Sr2LuNbO6 [P21/c], electrons by HSE06 + SOC -> Seebeck coefficient at 900 K and a carrier concentration of 1e+18 cm⁻³ -766 μV K⁻¹, Seebeck coefficient at 900 K and a carrier concentration of 1e+19 cm⁻³ -568 μV K⁻¹, Seebeck coefficient at 900 K and a carrier concentration of 1e+20 cm⁻³ -372 μV K⁻¹, Seebeck coefficient at 900 K and a carrier concentration of 1e+21 cm⁻³ -186 μV K⁻¹
Ba4HfRu3O12 [R-3m] by r²SCAN -> rms vibrational amplitude of oxygen in the c direction at 298 K 0.089 angstrom, √⟨u_⊥c²⟩ of O at 298 K 0.090 angstrom
MgGa₂Te₄ [I4̄], holes by r2SCAN + SOC -> maximum PF/τ at 300 K 7.4 ×10¹⁰ W/(m K² s), maximum PF/τ at 600 K 21 ×10¹⁰ W/(m K² s), maximum PF/τ at 900 K 35 ×10¹⁰ W/(m K² s)
CmHCl₂ [R3m] by r2SCAN+rVV10 -> average phonon frequency of Cm 97 cm⁻¹, hydrogen phonon band centre 1092 cm⁻¹, chlorine phonon band centre 181 cm⁻¹
YScN2 [R-3m], electrons by r2SCAN + SOC (remark: The undoped crystal's own electrons and holes change the coefficient by 10 μV/K or more up to 10¹⁸ per cm³ at 600 K and up to 10¹⁹ at 900 K, and the second set's often at heavier doping and lower temperature too. Those values hang on the gap, and on giving electrons and holes the same relaxation time. r2SCAN usually makes a gap too narrow. HSE06 gives these bands a gap of 0.94 eV) -> maximum PF/τ at 300 K 9.8 ×10¹⁰ W/(m K² s), maximum PF/τ at 600 K 26 ×10¹⁰ W/(m K² s), maximum PF/τ at 900 K 47 ×10¹⁰ W/(m K² s)
Ba₂(O₂)F₂ [C2/m] by r²SCAN -> barium phonon band centre 108 cm⁻¹, oxygen phonon band centre 324 cm⁻¹, fluorine phonon band centre 208 cm⁻¹
MnAl₂TiO₆ [R3] by r2SCAN+U -> rms vibrational amplitude of manganese in the c direction at 298 K 0.082 angstrom, √⟨u_⊥c²⟩ of Mn at 298 K 0.065 angstrom, rms vibrational amplitude of aluminum in the c direction at 298 K 0.063 angstrom, √⟨u_⊥c²⟩ of Al at 298 K 0.060 angstrom, rms vibrational amplitude of titanium in the c direction at 298 K 0.059 angstrom, √⟨u_⊥c²⟩ of Ti at 298 K 0.057 angstrom
MgBe₂As₂ [P3̄m1] by r²SCAN -> wavenumber ν̃ of the most intense IR line 433 cm⁻¹, absolute infrared intensity of the most intense band 1263 km/mol, IR intensity summed over all modes 2827 km/mol, maximum polar-mode LO frequency ω_LO 506 cm⁻¹